Simulation summary

Crystal; Case; Functional; Remark; Result
a-HfO2 with an OH site density of 6.7 sites/nm²; "reaction O-H* + ZnEt2 → O-ZnEt* + C2H6 (ZnEt2 = diethylzinc) at a full inhibitor layer of aniline (bound by aniline + OH* → C6H6N* + H2O; 4.2 per nm²), 1.19 nm² surface unit cell, gas-phase pressure of 10 Pa"; transition-state theory on rev-vdW-DF2//r2SCAN+rVV10; "not checked against measurements; one patch of a glass that a learned potential made; with estimated vibrations"; "base-10 logarithm of the per-site net rate in s⁻¹ at 150 °C, assuming no competing reactions -12.7; base-10 logarithm of the per-site net rate in s⁻¹ at 250 °C, assuming no competing reactions -10.6; base-10 logarithm of the per-site net rate in s⁻¹ at 350 °C, assuming no competing reactions -9.2"
pristine TiN(100); "reaction Ru(cymene)(chd) → Ru(cymene)* + chd* (Ru(cymene)(chd) = (1,3-cyclohexadiene)(p-cymene)ruthenium) at a full inhibitor layer of aniline (bound by aniline → C6H6N* + ½ H2; 4.5 per nm²), 1.78 nm² surface unit cell, gas-phase pressure of 10 Pa"; transition-state theory on r2SCAN+rVV10; "not checked against measurements; a surface atom is drawn up, over an unknown barrier; from a constrained structure, not a true saddle; the final products' energy is unknown; with estimated vibrations"; "base-10 logarithm of the per-site net rate in s⁻¹ at 150 °C, assuming no competing reactions -68.0; base-10 logarithm of the per-site net rate in s⁻¹ at 250 °C, assuming no competing reactions -55.5; base-10 logarithm of the per-site net rate in s⁻¹ at 350 °C, assuming no competing reactions -47.0"
bare tungsten(110); "reaction [C4H9S]* + MoCp2H2 → H* + [C4H9S]MoH(C5H5)2 (MoCp2H2 = bis(cyclopentadienyl)dihydridomolybdenum) at a full inhibitor layer of butanethiol (bound by BuSH → C4H9S* + ½ H2; 6.1 per nm²), 1.48 nm² of surface per supercell"; r2SCAN+rVV10; "not checked against measurements; from a constrained structure, not a true saddle"; "TS energy relative to separated reactants 6.04 eV; activation barrier from the adsorbed state 6.40 eV"
NH2-terminated α-cristobalite SiO2(101) (4.9 NH2/nm²); reaction Mo(CO)6 → Mo(CO)5* + CO, 1.63 nm² surface unit cell, gas-phase pressure of 10 Pa; transition-state theory on optB88-vdW//r2SCAN+rVV10; "r2SCAN+rVV10 missed its lab check on sticking probabilities; the slab has a lower form; the surface is metastable, as it has a lower form"; "base-10 logarithm of the per-site net rate in s⁻¹ at 150 °C, assuming no competing reactions -6.0; base-10 logarithm of the per-site net rate in s⁻¹ at 250 °C, assuming no competing reactions -4.9; base-10 logarithm of the per-site net rate in s⁻¹ at 350 °C, assuming no competing reactions -4.1; base-10 logarithm of the per-site net rate in s⁻¹ at 450 °C, assuming no competing reactions -3.5"
bare Ru(0001); "reaction Ru(EtCp)2 → C14H17Ru* + H* (by C-H scission; Ru(EtCp)2 = bis(ethylcyclopentadienyl)ruthenium) at a full inhibitor layer of butylsilane (bound by SiH3(nBu) → SiC4H10* + H2; 6.3 per nm²), less one molecule per cell,, 1.57 nm² cell, gas at 10 Pa"; transition-state theory on rev-vdW-DF2//r2SCAN+rVV10; "not checked against measurements; from a constrained structure, not a true saddle; the final products' energy is unknown; the reference layer relaxed to a lower form; with estimated vibrations"; "base-10 logarithm of the per-site net rate in s⁻¹ at 150 °C, assuming no competing reactions -51.3; base-10 logarithm of the per-site net rate in s⁻¹ at 250 °C, assuming no competing reactions -41.8; base-10 logarithm of the per-site net rate in s⁻¹ at 350 °C, assuming no competing reactions -35.3"
bare copper(111); TiI4 adsorbed, 0.88 nm² of surface per supercell; r2SCAN+rVV10; -; "supercell dipole moment change due to adsorption, positive when the positive end points to the vacuum 0.27 e Å; work function change upon adsorption -0.53 eV; adsorption-energy ZPE correction -0.01 eV; harmonic-limit adsorption entropy at 250 °C, 1 bar -176 J/(mol K)"